At the r2SCAN on r2SCAN+rVV10 geometries level, a C atom (in C10H10LaO3; bonded to H, 2 C and La; C-C 1.41 to 1.42 Å, C-La 2.83 Å; one of 5 alike) of the adsorbed product of the step O-La(C5H5)2* + O3 → O-La(C5H5)(C5H5O3)* (earlier: LaCp3 binds at O-H and loses Cp as CpH) on α-cristobalite SiO2(101) with 4.9 single silanols per nm² (coverage 0.61 per nm²) (remark: the product may have lower forms) shows a Q_Bader of C (ground state) of -0.10 e, a Bader charge of C with the core hole (hole charge included) of -1.27 e, an adsorbate's uptake of Bader electrons in response to core ionisation (overstates the charge transfer) of 0.10 and a range of initial-state C 1s core-level shifts among like atoms (max − min) of 0.11 eV.
According to r2SCAN on r2SCAN+rVV10 geometries, a C atom (in C9H17N2Zr; bonded to 3 H and N; one of 4 alike) of the adsorbed product of the step O-H* + ZrCp(NMe2)3 → O-Zr(C5H5)(NMe2)2* + HNMe2 on hydroxylated β-Ga2O3(010) (5.8 terminal OH/nm², 5.8 bridging OH/nm²) (coverage 0.73 per nm²) (remark: the product may have lower forms) has a Q_Bader of C (ground state) of 0.37 e, a Bader charge of C with the core hole (hole charge included) of -0.77 e, an adsorbate's uptake of Bader electrons in response to core ionisation (overstates the charge transfer) of 0.11 and a range of initial-state C 1s core-level shifts among like atoms (max − min) of 0.25 eV.
At the r2SCAN on r2SCAN+rVV10 geometries level, a C atom (in C6H8N, which has no bond to the surface; bonded to 2 C and N) of reacted aniline (turned into C6H8N (with H from the slab, with no bond to the surface)) on hydroxylated α-Al2O3(0001) substrate with 5.1 × 10¹⁴ terminal and 5.1 × 10¹⁴ bridging OH groups per cm² (coverage 0.73 per nm²) (remark: other products may be lower) shows a Q_Bader of C (ground state) of 0.31 e, a Bader charge of C with the core hole (hole charge included) of -0.89 e and an adsorbate's uptake of Bader electrons in response to core ionisation (overstates the charge transfer) of 0.08.
According to r2SCAN on r2SCAN+rVV10 geometries, a C atom (in C5H16NSi, which has no bond to the surface; bonded to 3 H and N; one of 2 alike) of reacted SiMe3(NMe2) (turned into C5H16NSi (with H from the slab, with no bond to the surface)) on GaAs(100)-(2×2), ending in As dimers with one H each (coverage 0.78 per nm²) (remark: other products may be lower) has a Q_Bader of C (ground state) of 0.22 e, a Bader charge of C with the core hole (hole charge included) of -0.82 e, an adsorbate's uptake of Bader electrons in response to core ionisation (overstates the charge transfer) of 0.18 and a range of initial-state C 1s core-level shifts among like atoms (max − min) of 0.12 eV.
At the r2SCAN on r2SCAN+rVV10 geometries level, a C atom (bonded to H, N and 2 C; one of 2 alike) of intact adsorbed SiH3(NiPr2) on clean anatase TiO2(101) (coverage 0.86 per nm²) shows a Q_Bader of C (ground state) of 0.39 e, a Bader charge of C with the core hole (hole charge included) of -0.73 e, an adsorbate's uptake of Bader electrons in response to core ionisation (overstates the charge transfer) of 0.08 and a range of initial-state C 1s core-level shifts among like atoms (max − min) of 0.12 eV.
At the r2SCAN on r2SCAN+rVV10 geometries level, a C atom (bonded to 3 H and N; one of 2 alike) of intact adsorbed HNMe2 on bare cubic TaN(100), distorted (coverage 0.65 per nm²) (remark: the thin slab distorts; the surface is metastable, as it has a lower form) shows a Q_Bader of C (ground state) of 0.27 e, a Bader charge of C with the core hole (hole charge included) of -0.82 e, an adsorbate's uptake of Bader electrons in response to core ionisation (overstates the charge transfer) of 0.43 and a range of initial-state C 1s core-level shifts among like atoms (max − min) of 0.07 eV.
According to r2SCAN on r2SCAN+rVV10 geometries, a C atom (in C2H6In; bonded to 3 H and In; one of 2 alike) of the adsorbed product of the step O-H* + InMe3 → O-InMe2* + CH4 on hydroxyl-covered hexagonal La2O3(0001) bearing 10.0 OH groups per square nanometer (coverage 0.83 per nm²) (remark: one of several forms of this termination; the surface is metastable, as it has a lower form; the product may have lower forms) has a Q_Bader of C (ground state) of -0.37 e and a range of initial-state C 1s core-level shifts among like atoms (max − min) of 0.09 eV.
At the r2SCAN on r2SCAN+rVV10 geometries level, a C atom (bonded to H and 2 C, and to Cu of the surface) of intact adsorbed acetylacetone (enol) on uncovered (100) face of copper (coverage 0.99 per nm²) shows a Q_Bader of C (ground state) of -0.21 e, a Bader charge of C with the core hole (hole charge included) of -1.26 e and an adsorbate's uptake of Bader electrons in response to core ionisation (overstates the charge transfer) of 0.78.
According to r2SCAN on r2SCAN+rVV10 geometries, a C atom (bonded to 3 H and C; C-C 1.53 Å; one of 3 alike) of intact adsorbed Hf(NEtMe)4 on Mo(110), with half a layer of O in threefold hollows (2×1) (coverage 0.55 per nm²) (remark: at best metastable, as a reacted form is lower) has a Q_Bader of C (ground state) of 0.01 e, a Bader charge of C with the core hole (hole charge included) of -1.10 e, an adsorbate's uptake of Bader electrons in response to core ionisation (overstates the charge transfer) of 0.41 and a range of initial-state C 1s core-level shifts among like atoms (max − min) of 0.18 eV.
At the r2SCAN on r2SCAN+rVV10 geometries level, a C atom (bonded to O and Co, and to O of the surface) of intact adsorbed dicobalt hexacarbonyl tert-butylacetylene on bare monoclinic-phase HfO2 (-111) substrate (coverage 0.76 per nm²) (remark: at best metastable, as a reacted form is lower) shows a Q_Bader of C (ground state) of 1.33 e.
According to r2SCAN on r2SCAN+rVV10 geometries, a C atom (bonded to 3 H and C; one of 2 alike) of intact adsorbed AlMe2(OiPr) on bare MgO (100) substrate (coverage 0.71 per nm²) has a Q_Bader of C (ground state) of 0.03 e, a Bader charge of C with the core hole (hole charge included) of -1.10 e and an adsorbate's uptake of Bader electrons in response to core ionisation (overstates the charge transfer) of 0.09.
According to r2SCAN, a defect pair of Ga incorporated on the Si sublattice and vanadium incorporated on the Si sublattice in 4H-SiC (space group P63mc, no. 186) (4H polytype, charge 0, on the Si site with 4 C at 1.89 to 1.90 Å and the Si site with 4 C at 1.88 to 1.89 Å, atom: C with 1 V at 1.87 Å, 2 Si at 1.87 Å and 1 Ga at 2.05 Å, 1.9 Å from the defect) has a QTAIM atomic charge of C in the ground state of -2.09 e and a Δq_Bader(C) relative to the pristine bulk of 0.68 e.
At the r2SCAN on r2SCAN+rVV10 geometries level, a C atom (bonded to 3 H and C) of intact adsorbed HNEtMe on Ir(111), with a quarter layer of O in fcc hollows (2×2) (coverage 0.98 per nm²) shows a Q_Bader of C (ground state) of 0.07 e.
According to r2SCAN on r2SCAN+rVV10 geometries, a C atom (bonded to H, N and 2 C; C-N 1.48 Å, C-C 1.53 to 1.54 Å) of intact adsorbed SiH3(NiPr2) on hydroxylated monoclinic ZrO2(-111), with 4.5 bridging OH per nm² (coverage 0.75 per nm²) (remark: a bond of the surface opens) has a Q_Bader of C (ground state) of 0.41 e, a Bader charge of C with the core hole (hole charge included) of -0.70 e and an adsorbate's uptake of Bader electrons in response to core ionisation (overstates the charge transfer) of 0.15.
According to r2SCAN on r2SCAN+rVV10 geometries, a C atom (in C2H6N; bonded to 3 H and N; one of 2 alike) of reacted ZrCp(NMe2)3 (split into C9H17FN2Zr (with F from the slab, on F) and C2H6N (on Si)) on 2×1-reconstructed Si(100) slab with both atoms of every dimer singly F-terminated (coverage 0.85 per nm²) (remark: other products may be lower) has a Q_Bader of C (ground state) of 0.36 e, a Bader charge of C with the core hole (hole charge included) of -0.78 e, an adsorbate's uptake of Bader electrons in response to core ionisation (overstates the charge transfer) of 0.16 and a range of initial-state C 1s core-level shifts among like atoms (max − min) of 0.33 eV.
At the r2SCAN on r2SCAN+rVV10 geometries level, a C atom (in C8H24HfN4; bonded to 3 H and N; C-N 1.44 Å; one of 6 alike) of reacted Hf(NMe2)4 (turned into C8H24ClHfN4 (with Cl from the slab, on Si)) on Si0.5Ge0.5(100)-(2×1), with one Cl on each dimer atom (coverage 0.82 per nm²) (remark: one random arrangement of the alloy; other products may be lower) shows a Q_Bader of C (ground state) of 0.42 e, a Bader charge of C with the core hole (hole charge included) of -0.71 e, an adsorbate's uptake of Bader electrons in response to core ionisation (overstates the charge transfer) of 0.12 and a range of initial-state C 1s core-level shifts among like atoms (max − min) of 0.55 eV.
At the r2SCAN level, an added C atom (bonded to 2 O at 1.27 to 1.30 Å and 1 N at 1.32 Å; 1.3 Å outside the electrode's outer plane) at interstitial C (1.3 Å outside the electrode's outer plane) in a stack of TiN(001)/m-ZrO2(010)/TiN(001) stack with 5.5 extra O atoms per nm² (remark: one small model of the interface) shows a topological (Bader) charge of C in the ground state of 2.04 e.
At the r2SCAN on r2SCAN+rVV10 geometries level, a C atom (bonded to 3 H and C; one of 4 alike) of intact adsorbed Zr(NEtMe)4 on pristine β-Si3N4(0001) (coverage 0.67 per nm²) (remark: the surface is metastable, as it has a lower form; partly dissociated, with a bond stretched by over 18%) shows a Q_Bader of C (ground state) of 0.00 e, a Bader charge of C with the core hole (hole charge included) of -1.11 e, an adsorbate's uptake of Bader electrons in response to core ionisation (overstates the charge transfer) of 0.13 and a range of initial-state C 1s core-level shifts among like atoms (max − min) of 0.30 eV.
At the r2SCAN on r2SCAN+rVV10 geometries level, a C atom (bonded to H, C and 2 Co) of intact adsorbed dicobalt hexacarbonyl tert-butylacetylene on clean Ge(100)-p(2×2) with buckled dimers (coverage 0.78 per nm²) (remark: partly dissociated, with a bond stretched by over 18%; less sure, as electrons probably drifted into a level that the hole pulls down) shows a Bader charge of C with the core hole (hole charge included) of -1.17 e and an adsorbate's uptake of Bader electrons in response to core ionisation (overstates the charge transfer) of 0.37.
At the r2SCAN on r2SCAN+rVV10 geometries level, a C atom (bonded to H, 2 C and Hf) of intact adsorbed HfCp(NMe2)3 on adsorbate-free CoSi2(111) cut to expose an intact Si-Co-Si sandwich layer (coverage 0.91 per nm²) (remark: partly dissociated, with a bond stretched by over 18%) shows a Q_Bader of C (ground state) of -0.37 e.
According to r2SCAN on r2SCAN+rVV10 geometries, a C atom (bonded to 3 H and In; one of 3 alike) of intact adsorbed InMe3 on a-Si2N2O with 1.7 NH2/nm², 3.4 OH/nm² and 3.4 NH/nm² (coverage 0.85 per nm²) (remark: one small patch, and a learned potential made the glass; the surface is metastable, as it has a lower form) has a Q_Bader of C (ground state) of -0.45 e, a Bader charge of C with the core hole (hole charge included) of -1.22 e, an adsorbate's uptake of Bader electrons in response to core ionisation (overstates the charge transfer) of 0.09 and a range of initial-state C 1s core-level shifts among like atoms (max − min) of 0.07 eV.